| crystal | space group | method | result |
|---|---|---|---|
| Ga4Ag3MgLa2 | No. 115 | r2SCAN meta-GGA | zz component of the La electric-field-gradient tensor in its principal axis system 7.06 ×10²¹ V/m²; ηQ(La) 0.13; magnitude of CQ(La) 35.2 MHz; highest nuclear quadrupole resonance frequency of lanthanum 7.53 MHz; zz component of the Mg electric-field-gradient tensor in its principal axis system -0.74 ×10²¹ V/m²; ηQ(Mg) 0.00 |
| NiHoC2 | No. 38 | r2SCAN meta-GGA | shear modulus 108 GPa; E-modulus 269 GPa; Poisson's ratio 0.24; density ρ 8.67 g/cm3; inverse volume compressibility 164 GPa; AU 0.39 |
| K7O2IBr2 | No. 139 | r2SCAN+rVV10 | magnitude of CQ(I) 15.1 MHz; highest nuclear quadrupole resonance frequency of iodine 4.54 MHz; zz component of the Br electric-field-gradient tensor in its principal axis system -1.90 ×10²¹ V/m²; ηQ(Br) 0.00; magnitude of CQ(Br) 14.2 MHz; highest nuclear quadrupole resonance frequency of bromine 7.09 MHz |
| Zn2AgZr3 | No. 123 | r2SCAN meta-GGA | resistivity–mean free path product along the worst axis 25.6 ×10⁻¹⁶ Ω m² |